DFT results

Pd8Ni2Mn [C2/m]; DFT (r2SCAN); energy of formation: -0.1 eV/atom
Li4CoSnO6 [C2]; r²SCAN+U; energy of formation: -1.9 eV/atom
Pu3CaK4O12 [Im-3m]; DFT (r2SCAN); energy of formation: -2.7 eV/atom
Cs3Sb2 [C2/c]; r²SCAN+rVV10; energy of formation: -0.6 eV/atom
Ni2Mg2Y5 [Cmce]; DFT (r2SCAN); energy of formation: -0.1 eV/atom
Y3LaB24 [Cmmm]; DFT (r2SCAN); energy of formation: -0.5 eV/atom
Pt4Sr2P3 [I-4m2]; DFT (r2SCAN); energy of formation: -1.0 eV/atom
ZrW14Mo [Cmmm]; DFT (r2SCAN); energy of formation: 0.0 eV/atom
Cu4SeS3 [Pmn2_1]; DFT (r2SCAN); energy of formation: -0.2 eV/atom
C10H10Br2N2O3 [P-1]; r²SCAN+rVV10; energy of formation: -0.2 eV/atom
C7H3Cl2N [C2/m]; r²SCAN+rVV10; energy of formation: 0.0 eV/atom
Al5NiCo4 [P4/mmm]; DFT (r2SCAN); energy of formation: -0.6 eV/atom